crystal  space group  theory  remark  result
Al (aluminum)  No. 191  SCAN+rVV10  -  density of states within about 0.2 eV of the Fermi level 0.407 states/eV per atom; mean Fermi velocity 14.64 10⁵ m/s
CuZnF₅  No. 12  DFT-PBEsol  -  density of states within about 0.2 eV of the Fermi level 0.182 states/eV per atom; spin polarisation near the Fermi level 35.35 %; largest spin moment on one atom 0.610 μB
Ca₈Pd  No. 225  HISS  doubtful  density of states within about 0.2 eV of the Fermi level 0.693 states/eV per atom; Poisson's ratio (Hill average) 0.266; longitudinal speed of sound in a polycrystal 4.116 km/s; transverse speed of sound in a polycrystal 2.325 km/s; elastic Debye temperature 222.8 K
Ti₆GaSn  No. 25  DFT-PBEsol  -  density of states within about 0.2 eV of the Fermi level 0.936 states/eV per atom